UCs₂O₂Cl₄ (C2/m, no. 12), (001)-plane biaxial strain: +2.25%, cell clamped out of plane | PBEsol | energy relative to the unstrained cell 2.675 meV/atom | mean in-plane stress, positive in tension 0.621 GPa
PbGa₄Zn₃Sr₂ (P4̄m2, no. 115) | WC | density of states within about 0.2 eV of the Fermi level 0.336 states/eV per atom
WHgO₄ (Cmcm, no. 63) | HSE06 | formation energy -1.46 eV/atom [experiment: WHgO4 (C2/c): formation enthalpy = -937 kJ/mol (298 K)]
Ga₂In₂Au₇ (C2/m, no. 12) | PBEsol | volume 19.4 Å³/atom